Calculated properties

formula & symmetry & method & volume [A^3/atom] \\
\hline
Hg$_{3}$MnO$_{2}$F$_{6}$ & R$\bar{3}$m, rhombohedral & r²SCAN+U+rVV10 & 13.8 \\
CsIrO4 & C2/c & DFT-r2SCAN & 20.0 \\
WMo$_{2}$Te$_{6}$ & Cm, monoclinic & r²SCAN+rVV10 & 26.0 \\
Os4Be2Si3 & I4mm & DFT-r2SCAN & 11.8 \\